| Crystal | Symmetry | Functional | Remark | Result |
|---|---|---|---|---|
| cubic Nb-Mo-Os compound Nb2MoOs | Fm-3m | DFT (r2SCAN) | - | formation energy -0.32 eV per atom |
| Na10Fe2O7 | Cm | DFT (r2SCAN) | - | volume 16.6 Å³ per atom |
| triclinic CrO5S | P-1 | r2SCAN+rVV10 | the magnetic order is undecided | magnetic moment 0.29 μB per atom |
| KTe2Cl | Cmcm | optB86b-vdW | - | formation energy -0.97 eV per atom |